Simulation summary

Q: What does transition-state theory on rev-vdW-DF2//r2SCAN+rVV10 (no better than guessing on published processes) give for the initial uptake of bis(ethylcyclopentadienyl)ruthenium after the inhibitor diethyl disulfide (100 Pa; a full layer wherever it stays) on bare Ru(0001) vs. methylated a-SiO₂ as a SiOCH model (2.8 nm⁻² Si-CH₃, 1.4 nm⁻² OH) (precursor partial pressure 10 Pa) (remark: this method missed its lab check on sticking probabilities; first steps on ideal surfaces, not a film's selectivity; one patch of a glass that a learned potential made; the limits are for a further step that takes 1 s or no time; the slab may have a lower form; this approach missed its lab check on selectivity; uptake on Ru(0001) is rough; uptake on SiOCH may be too high)?
A: The lower bound on log10(r_uptake on Ru(0001) / r_uptake on SiOCH) at 150 °C is 10.9 and the upper end of the range of log10(rate on Ru(0001) / rate on SiOCH) for uptake at 150 °C is 13.8.